[r2SCAN+rVV10] yttrium iridium iodide (Y3IrI3) (P2_1/m, #11): average Bader volume of Y = 17.0 Å3, average Bader volume of Ir = 34.8 Å3, average Bader volume of I = 45.5 Å3
[r²SCAN] La-Ir-Cu-Sn compound La2Ir3CuSn4 (P-4m2, #115): average Bader volume of La = 22.5 Å3, average Bader volume of Ir = 26.1 Å3, average Bader volume of Cu = 16.4 Å3, average Bader volume of Sn = 20.2 Å3
[r²SCAN] Mg-Hf-Pd compound Mg2HfPd8 (C2/m, #12): average Bader volume of Mg = 5.6 Å3, average Bader volume of Hf = 12.3 Å3, average Bader volume of Pd = 18.5 Å3
[r2SCAN+U+rVV10] cobalt bromide (CoBr3) (C2/m, #12): average Bader volume of Co = 10.6 Å3, average Bader volume of Br = 30.5 Å3
[r²SCAN] Pd-Au-Al compound Pd6Au5Al (Immm, #71): average Bader volume of Pd = 16.1 Å3, average Bader volume of Au = 17.6 Å3, average Bader volume of Al = 6.5 Å3
[r2SCAN+rVV10] calcium antimonide (Ca2Sb) (P4/nmm, #129): average Bader volume of Ca = 16.8 Å3, average Bader volume of Sb = 55.1 Å3
[r2SCAN+U+rVV10] NaScVBr6 (P-31c): average Bader volume of Na = 9.6 Å3, average Bader volume of Sc = 10.3 Å3, average Bader volume of V = 12.2 Å3, average Bader volume of Br = 36.4 Å3
[r²SCAN] Ba-Cu-Zn compound BaCu2Zn (R3m, #160): average Bader volume of Ba = 30.7 Å3, average Bader volume of Cu = 19.6 Å3, average Bader volume of Zn = 19.6 Å3
[r²SCAN] La-Sc-In compound LaScIn2 (Fm-3m, #225): average Bader volume of La = 24.5 Å3, average Bader volume of Sc = 15.1 Å3, average Bader volume of In = 33.8 Å3
[r²SCAN] NiPd4Zn (P4/mmm): average Bader volume of Ni = 10.6 Å3, average Bader volume of Pd = 15.6 Å3, average Bader volume of Zn = 10.6 Å3
[r2SCAN+rVV10] rubidium potassium copper antimonide (RbK2Cu3Sb2) (R-3m, #166): average Bader volume of Rb = 29.8 Å3, average Bader volume of K = 21.4 Å3, average Bader volume of Cu = 22.3 Å3, average Bader volume of Sb = 42.5 Å3
[r²SCAN] Hf-Rh-Pt compound Hf2Rh5Pt (Pbam, #55): average Bader volume of Hf = 11.6 Å3, average Bader volume of Rh = 16.0 Å3, average Bader volume of Pt = 18.2 Å3